compound & space group & method & result & measured \\
\hline
SnGa2Be2O7 & Cmc2_1 & r²SCAN & theoretical density 4.78 g/cm^3; E_hull (compound itself excluded from the hull) 106 meV atom⁻¹; energy of cohesion 5.26 eV per atom & - \\
Co4W2Ti2CaNaGeAs5 & Pm & r²SCAN & theoretical density 7.31 g/cm^3; E_hull (compound itself excluded from the hull) 28 meV atom⁻¹ & - \\
Cr5C4N & Amm2 & PBEsol & theoretical density 6.71 g/cm^3; E_hull (compound itself excluded from the hull) -10 meV atom⁻¹; density of states at the Fermi level 0.24 per eV per atom & - \\
W2Ta & P-3c1 & r²SCAN & theoretical density 18.06 g/cm^3; E_hull (compound itself excluded from the hull) 186 meV atom⁻¹; energy of cohesion 7.90 eV per atom; density of states at the Fermi level 0.77 per eV per atom & - \\
Mg3Al2N4 & C2/c & r²SCAN+rVV10 & theoretical density 3.15 g/cm^3; E_hull (compound itself excluded from the hull) 94 meV atom⁻¹; energy of cohesion 4.75 eV per atom & Mg3Al2N4 (hexagonal): density 3.05 g/cm³ \\
VCuK2Se2S2 & C2 & r²SCAN & theoretical density 3.27 g/cm^3; E_hull (compound itself excluded from the hull) 8 meV atom⁻¹; energy of cohesion 3.78 eV per atom & - \\
W2NaSbO8 & P-1 & r²SCAN+rVV10 & theoretical density 6.59 g/cm^3; energy of cohesion 5.76 eV per atom & - \\
Zr7Ti2O9 & P-62m & r²SCAN+U & theoretical density 6.55 g/cm^3; E_hull (compound itself excluded from the hull) 49 meV atom⁻¹; density of states at the Fermi level 0.01 per eV per atom & - \\